compound, space group, system, theory, remark, result
CsRbCd2SbAs, Amm2, -, DFT-LDA, -, electronic DOS in a window of about ±0.4 eV centered on the Fermi energy 0.103 states/eV per atom
Si3GeSn2, P3m1, -, mBEEF, -, electronic DOS in a window of about ±0.4 eV centered on the Fermi energy 0.146 states/eV per atom
Ba2YAuO6, No. 123, "P4/mmm ordered phase, 67% dissimilar pairs", DFT (r2SCAN), doubtful, electronic DOS in a window of about ±0.4 eV centered on the Fermi energy 0.667 states/eV per atom
Sc3GeN2, No. 194, -, DFT (r2SCAN), -, electronic DOS in a window of about ±0.4 eV centered on the Fermi energy 0.198 states/eV per atom
CuGa2Te4, Fmm2, -, TM, -, electronic DOS in a window of about ±0.4 eV centered on the Fermi energy 0.455 states/eV per atom
HfCoSi, No. 62, (001) plane strained biaxially by +2.4%, MS-B86bl, -, electronic DOS in a window of about ±0.4 eV centered on the Fermi energy 0.664 states/eV per atom
Ta2MoWSi2C6, No. 8, "biaxially strained by +2.4% in the (001) plane, cell otherwise fixed", DFT (r2SCAN), -, electronic DOS in a window of about ±0.4 eV centered on the Fermi energy 0.406 states/eV per atom; energy relative to the unstrained structure 22.41 meV atom⁻¹; mean in-plane stress σ_∥ (positive = tensile) 11.54 GPa
Ag3AsO4, No. 218, (001) plane strained biaxially by -3%, WC, -, electronic DOS in a window of about ±0.4 eV centered on the Fermi energy 0.298 states/eV per atom
Fe2Co2Pt5Au3, No. 8, -, HISS, -, electronic DOS in a window of about ±0.4 eV centered on the Fermi energy 0.244 states/eV per atom; spin polarisation near the Fermi level -12.37 %; maximum local spin moment 3.523 μB
ZrCrAs, No. 62, keeping the ZrCrP lattice, hybrid DFT (HSE06), -, electronic DOS in a window of about ±0.4 eV centered on the Fermi energy 0.242 states/eV per atom; maximum local spin moment 3.259 μB
Pt4CoNi, No. 129, shear strain of +3% between the [110] and [001] directions, hybrid DFT (HSE06), -, electronic DOS in a window of about ±0.4 eV centered on the Fermi energy 0.372 states/eV per atom; spin polarisation near the Fermi level -16.13 %; maximum local spin moment 2.441 μB; energy relative to the unstrained structure -3.513 meV atom⁻¹; shear stress component 2.377 GPa
W2Ir3Ru3, No. 164, -, DFT (PBEsol), -, electronic DOS in a window of about ±0.4 eV centered on the Fermi energy 0.578 states/eV per atom; G_VRH 221.2 GPa; Young's modulus (Voigt–Reuss–Hill average) 552.6 GPa; elastic tensor component C11 671.0 GPa; elastic tensor component C12 214.1 GPa; elastic tensor component C13 200.0 GPa
SiP2, No. 205, keeping the GeP2 lattice, DFT (r2SCAN), -, electronic DOS in a window of about ±0.4 eV centered on the Fermi energy 0.130 states/eV per atom; G_VRH 63.97 GPa; Young's modulus (Voigt–Reuss–Hill average) 143.3 GPa; elastic tensor component C11 121.4 GPa; elastic tensor component C12 33.50 GPa; elastic tensor component C44 82.27 GPa
Ta8Ni3Pt, No. 87, -, DFT (r2SCAN), -, electronic DOS in a window of about ±0.4 eV centered on the Fermi energy 0.804 states/eV per atom; ΔE vs. P422 order 6.821 meV atom⁻¹
YB12, No. 225, keeping the UB12 lattice, PBEsol+SOC, -, electronic DOS in a window of about ±0.4 eV centered on the Fermi energy 0.074 states/eV per atom
IrRh2Pt12, No. 87, -, DFT (r2SCAN), -, electronic DOS in a window of about ±0.4 eV centered on the Fermi energy 1.485 states/eV per atom
Pd4CuAgSn2, P4/nmm, at 4 GPa, DFT (PBEsol), -, electronic DOS in a window of about ±0.4 eV centered on the Fermi energy 0.389 states/eV per atom
Sc8BiSbTe6, No. 42, under uniaxial strain of +2% in the [010] direction, HISS, -, electronic DOS in a window of about ±0.4 eV centered on the Fermi energy 0.426 states/eV per atom
m-Nb12O29, -, (100) plane strained biaxially by -0.8%, DFT-LDA, -, electronic DOS in a window of about ±0.4 eV centered on the Fermi energy 0.171 states/eV per atom
HfZrTi2V2Ru2, No. 115, -, MS-PBEl, -, electronic DOS in a window of about ±0.4 eV centered on the Fermi energy 0.717 states/eV per atom; maximum local spin moment 2.127 μB
CrAl3, No. 139, -, DFT (r2SCAN), -, electronic DOS in a window of about ±0.4 eV centered on the Fermi energy 0.293 states/eV per atom; maximum local spin moment 2.876 μB; orbital magnetic moment of the most magnetic element -0.012 μB
Ag12In3Bi, Im-3m, -1.2% uniaxial strain along [001], DFT (r2SCAN), "doubtful: the k-mesh, or the interpolation on it, may be too coarse", electronic DOS in a window of about ±0.4 eV centered on the Fermi energy 0.297 states/eV per atom
Cd5Al2, No. 15, -, AM05, -, electronic DOS in a window of about ±0.4 eV centered on the Fermi energy 0.341 states/eV per atom
C12H12Br2Cl2AgN2, No. 2, -, rVV10, -, electronic DOS in a window of about ±0.4 eV centered on the Fermi energy 0.092 states/eV per atom
Fe4Ir8In3Ga, No. 221, -, r²SCAN-L, -, electronic DOS in a window of about ±0.4 eV centered on the Fermi energy 0.646 states/eV per atom; spin polarisation near the Fermi level -56.64 %; maximum local spin moment 3.229 μB
HfZr6In, No. 38, -, N12, -, electronic DOS in a window of about ±0.4 eV centered on the Fermi energy 1.258 states/eV per atom
WReS2Te2, Cm, -, HSE06+D3(BJ), -, electronic DOS in a window of about ±0.4 eV centered on the Fermi energy 0.112 states/eV per atom
TaW3Se8, No. 187, -, DFT-LDA, -, electronic DOS in a window of about ±0.4 eV centered on the Fermi energy 0.214 states/eV per atom
Zr2MnRh, No. 123, "P4/mmm ordered phase, 67% dissimilar pairs", DFT (PBEsol), -, electronic DOS in a window of about ±0.4 eV centered on the Fermi energy 0.721 states/eV per atom; energy relative to the P4/mmm ordering with 33% unlike pairs 48.88 meV atom⁻¹
Sc2PdAu, P4/mmm, -, DFT (PBEsol), -, electronic DOS in a window of about ±0.4 eV centered on the Fermi energy 0.765 states/eV per atom
HfCrAl6, No. 123, magnetic configuration: parallel, hybrid DFT (HSE06), -, electronic DOS in a window of about ±0.4 eV centered on the Fermi energy 0.253 states/eV per atom; spin polarisation near the Fermi level -26.17 %; maximum local spin moment 3.147 μB
La6SbBi5, No. 12, "uniaxially strained by +1.5% along [100], zero transverse strain", vdW-DF, -, electronic DOS in a window of about ±0.4 eV centered on the Fermi energy 0.191 states/eV per atom